PET-OMAD-S (machine-learned potential) run on monoclinic V₆C₅ [C2/m], neutral N at an interstitial site, 33-atom cell, V-rich finished: ΔEf = -0.88 eV